DFT results

Crystal & Space group & System & measured & Method & Remark & Result \\
\hline
GaN & P42/mnm & - & GaN (hexagonal, P63mc): density = 6.1 g/cm³ (293 K) & r2SCAN & - & density ρ 5.845 g cm⁻³; average distance from each atom to its closest neighbor 1.916 angstrom; cell parameter a 5.468 angstrom; c 3.183 angstrom; minimum Ga–neighbor distance d$_{min}$ 1.916 angstrom \\
Cu4 Sn1 & I4/m, tetragonal & (001) in-plane biaxial strain of -0.8% & - & r2SCAN & without LO-TO splitting & highest phonon wavenumber at q = 0 (without LO–TO splitting) 204 cm^-1 \\
Si & Pbam, orthorhombic & - & Si (Fd-3m): smallest direct gap = 3.4 eV (298 K, at Γ) & HSE06 & - & calculated smallest valence-to-conduction band gap at the same k-point 1.661 eV \\
Al2 Pb1 Pt1 Sr1 & I4mm, tetragonal & - & - & r2SCAN & - & enthalpy of formation -0.73 eV/atom \\